{"formula": "LiLaOTe", "sg": "P4/nmm", "xc": "r2SCAN+rVV10", "net magnetic moment μ [μB per atom]": 0.00}